LAK on r²SCAN geometries predicts that an In atom (neighbours O at 2.11, 2.12, 2.14, 2.15 and 2.16 Å; nearest metal Zn at 3.19 Å; 2.42 Å from the defect) at interstitial H (charge +1; as a hydroxyl; nearest metals Zn at 2.2 Å, Zn at 2.3 Å, In at 2.4 Å, Zn at 2.8 Å and In at 2.9 Å) in a-In-Zn-O (cation ratio In:Zn = 1:1) (remark: such values missed their lab check, which had only other elements; a learned potential made the glass) has a QCC C_Q for In-115 of 223 MHz and an electric-field-gradient (EFG) asymmetry η of 0.40.
LAK on r²SCAN geometries gives an In atom (bonded to 7 O; to 6 O without the defect; 3.94 Å from the defect) at an O vacancy (charge 0; the missing O was bonded to 3 In and 1 Ga; nearest metals Ga at 1.7 Å, In at 2.0 Å, In at 2.5 Å, In at 2.7 Å and In at 3.2 Å) in a-In-Ga-O (cation ratio In:Ga = 1:1) (remark: such values missed their lab check, which had only other elements; a learned potential made the glass; it may ionize in a larger cell) a QCC C_Q for In-115 of -206 MHz.
HSE06 on r²SCAN geometries gives an In atom (neighbours O at 2.12, 2.15, 2.30, 2.31, 2.39 and 2.58 Å; H at 1.84 Å; nearest metal In at 3.14 Å; 1.84 Å from the defect) at interstitial H (charge -1; as H on metal; nearest metals In at 1.8 Å, In at 2.0 Å, In at 2.2 Å, In at 3.0 Å and In at 3.4 Å) in In$_2$O$_3$ (amorphous) (remark: such values missed their lab check, which had only other elements; a learned potential made the glass; usually not the lowest form at this charge; includes a lasting rearrangement of the glass; the sign means little, as η is near 1) a QCC C_Q for In-115 of 232 MHz and an electric-field-gradient (EFG) asymmetry η of 0.94.
HSE06 on r²SCAN geometries gives an In atom (bonded to 6 O; 3.99 Å from the defect) at interstitial H (charge -1; as a hydroxyl; nearest metals Ga at 2.5 Å, In at 2.5 Å, Ga at 2.5 Å, Ga at 2.8 Å and In at 2.9 Å) in a-In-Ga-O (cation ratio In:Ga = 1:5) (remark: such values missed their lab check, which had only other elements; a learned potential made the glass; metals trap two of the electrons, and in HSE06 such forms are almost never as stable as charge +1) a QCC C_Q for In-115 of 119 MHz.
r2SCAN gives an In atom (bonded to 5 O; to 6 O without the defect; 3.42 Å from the defect) at interstitial H (charge +1; as a hydroxyl; nearest metals In at 2.6 Å, In at 2.6 Å, In at 2.7 Å, Ga at 2.8 Å and Ga at 2.9 Å) in amorphous indium gallium zinc oxide with an atomic ratio of In:Ga:Zn = 3:1:2 (remark: such values missed their lab check, which had only other elements; a learned potential made the glass) a QCC C_Q for In-115 of 220 MHz and an electric-field-gradient (EFG) asymmetry η of 0.48.
LAK on r²SCAN geometries predicts that an In atom (bonded to 5 O; 2.95 Å from the defect) at interstitial H (charge -1; as a hydroxyl; nearest metals Ga at 2.4 Å, Ga at 2.4 Å, Ga at 2.5 Å, In at 2.7 Å and In at 2.9 Å) in amorphous In-Ga-Zn oxide (In:Ga:Zn = 1:4:1) (remark: such values missed their lab check, which had only other elements; a learned potential made the glass; metals trap two of the electrons, and in HSE06 such forms are almost never as stable as charge +1; includes a lasting rearrangement of the glass) has a QCC C_Q for In-115 of 161 MHz.
r2SCAN gives an In atom (bonded to 6 O; 3.21 Å from the defect) at interstitial H (charge +1; as a hydroxyl; nearest metals In at 2.4 Å, Zn at 2.5 Å, In at 2.6 Å, Zn at 2.9 Å and In at 3.2 Å) in a-In-Zn-O (cation ratio In:Zn = 5:1) (remark: such values missed their lab check, which had only other elements; a learned potential made the glass) a QCC C_Q for In-115 of -316 MHz and an electric-field-gradient (EFG) asymmetry η of 0.62.
HSE06 on r²SCAN geometries gives an In atom (bonded to 5 O at 2.10 to 2.26 Å) in amorphous indium gallium zinc oxide with an atomic ratio of In:Ga:Zn = 1:1:4 (defect-free, melt-quenched sample 4) (remark: such values missed their lab check, which had only other elements; a learned potential made the glass) a QCC C_Q for In-115 of -188 MHz.
HSE06 on r²SCAN geometries gives an In atom (bonded to 5 O; 3.22 Å from the defect) at interstitial H (charge -1; as H on metal; nearest metals Zn at 1.6 Å, Zn at 2.0 Å, Ga at 2.5 Å, In at 3.2 Å and In at 3.2 Å) in amorphous indium gallium zinc oxide with an atomic ratio of In:Ga:Zn = 4:2:3 (remark: such values missed their lab check, which had only other elements; a learned potential made the glass; usually not the lowest form at this charge) a QCC C_Q for In-115 of -141 MHz.
LAK on r²SCAN geometries gives an In atom (bonded to 5 O; to 6 O without the defect; 3.58 Å from the defect) at interstitial H (charge +1; as a hydroxyl; nearest metals In at 2.5 Å, In at 2.6 Å, In at 2.8 Å, In at 2.9 Å and In at 2.9 Å) in a-In-Ga-O (cation ratio In:Ga = 3:1) (remark: such values missed their lab check, which had only other elements; a learned potential made the glass) a QCC C_Q for In-115 of -153 MHz.
r2SCAN predicts that an In atom (bonded to 6 O; 3.81 Å from the defect) at an O vacancy holding two H (charge 0; as two H on metals; the missing O was bonded to 1 In, 1 Ga and 2 Zn; nearest metals Ga at 1.9 Å, Zn at 2.2 Å, In at 2.4 Å, Zn at 2.5 Å and Ga at 3.5 Å) in amorphous InGaZnO$_4$ generated with a cooling rate of 3 K/ps (remark: such values missed their lab check, which had only other elements; a learned potential made the glass) has a QCC C_Q for In-115 of -145 MHz and an electric-field-gradient (EFG) asymmetry η of 0.35.
LAK on r²SCAN geometries gives an In atom (bonded to 5 O; to 6 O without the defect; 3.76 Å from the defect) at an O vacancy (charge +2; the missing O was bonded to 2 In and 1 Ga; nearest metals In at 2.3 Å, Ga at 2.4 Å, In at 2.4 Å, In at 2.7 Å and Ga at 3.5 Å) in amorphous indium gallium zinc oxide with an atomic ratio of In:Ga:Zn = 2:1:1 (remark: such values missed their lab check, which had only other elements; a learned potential made the glass; includes a lasting rearrangement of the glass) a QCC C_Q for In-115 of 248 MHz.